Computed values

[MACE-MPA-0 (machine-learned potential)] Zn4HfSn3O12 in P-1 (remark: doubtful: the cell and its end members may not have kept one structure): mixing energy relative to ZnHfO3 and ZnSnO3 in the Pnma structure = 0.033 meV per atom